Calculated properties

HSE06 gives VAuAl (P6_3/mmc) (remark: not the ground state) a magnetic moment of 0.89 μB/atom.
HSE06 gives Er2SbO2 (I4/mmm) a magnetic moment of 1.20 μB/atom.
PBEsol predicts that LaCoRh (Imma) (remark: not the ground state) has a magnetic moment of 0.19 μB/atom.
r2SCAN+rVV10 predicts that MnCuSe2 (P-4m2) has a magnetic moment of 1.00 μB/atom.